formula	space group	system	method	remark	result
vanadium aluminum boride VAlB4	Immm, no. 71	H in an interstitial position	r²SCAN	in a cell of 24 atoms	binding energy of one added H atom -1.82 eV; volume that one added H atom takes up 2.4 Å³
NbRhSn half-Heusler	-	-	r²SCAN	-	shear modulus 71 GPa; Young's modulus 186 GPa
LiCdGaO3	R-3m	(0001) surface	r2SCAN+rVV10	-	ionization energy 8.20 eV
B7C2N7	Cm, no. 8	-	r²SCAN	-	volume 9.3 Å³ per atom
As31In31MnS	R3m, no. 160	-	r2SCAN+rVV10	-	magnetic moment 0.00 μB per atom
hafnium niobium carbide Hf2NbC3	P6_3/mmc, no. 194	-	r²SCAN	-	volume 12.3 Å³ per atom
BaC4K3N5O3(1-12)	P1, no. 1	-	r²SCAN	-	surface energy 0.29 J/m²
As4Be2SiSn	I-4, no. 82	-	DD-r2SCANH with spin-orbit coupling	-	calculated band gap 1.25 eV
GaAl4As3P2	Cmc21	-	HSE06	-	volume 21.9 Å³ per atom
cobalt nickel gallium germanide Co3Ni2Ga4Ge2	Immm, no. 71	-	r²SCAN	-	largest atomic moment 1.10 μB; magnetisation 0.21 T; size of the spin polarisation at Fermi level 30 %; lead of parallel spins over the best other order 9 meV per magnetic atom
CaCN2	R-3m	-	r2SCAN+U, at the ground state's structure	-	estimated depth of Ce³⁺'s 5d level below the conduction band 1.09 eV
As2Ca4Ga2Te3	R-3m, no. 166	-	r2SCAN+rVV10	-	volume 27.4 Å³ per atom